First-principles data

When Sr2PdPtPb6 [Amm2] (on the lattice of Sr2PdPtSn6) is calculated with PET-OMAD-S (machine-learned potential), the lowest optical phonon at the zone centre (negative if imaginary) is -29.45 cm⁻¹.
We ran EAM (force field) on TiMoCu intermetallic [P4/nmm, tetragonal] and found that its lowest optical phonon at the zone centre (negative if imaginary) is 107.2 cm⁻¹.
When Mn2CoZn intermetallic [P4mm, tetragonal] (at 5 GPa) is calculated with DFT (r2SCAN), the lowest optical phonon at the zone centre (negative if imaginary) is 188.2 cm⁻¹.
When Rb2ZnSiTe4 [I-42m, tetragonal] is calculated with DFT (PBEsol), the lowest optical phonon at the zone centre (negative if imaginary) is 43.00 cm⁻¹.